Calculated properties

When tetragonal Hf3Mn2Pd (space group P4/mmm) is calculated with DFT-r2SCAN, the density of states within about 0.2 eV of the Fermi energy is 0.378 states/eV per atom.
We ran DFT-PBEsol on tetragonal Mg2TiGa (space group P4/mmm) and found that its density of states within about 0.2 eV of the Fermi energy is 0.585 states/eV per atom, its Fermi velocity averaged over the Fermi surface is 3.581 10⁵ m/s, its Voigt–Reuss–Hill shear modulus is 49.78 GPa, its VRH-averaged elastic modulus E is 122.0 GPa, its C11 is 113.2 GPa and its C12 is 72.07 GPa.